PBEsol ΔSCF on r²SCAN+rVV10 geometries run on pristine monoclinic HfO2(-111), Hf atom (bonded to 4 I, and to 2 O of the surface) of intact adsorbed HfI4, surface coverage 0.76 nm⁻² (remark: its lab check passed, but had no case like this; less sure for a transition metal in a compound) finished: Hf 4f7/2 CLS relative to the substrate component = 0.28 eV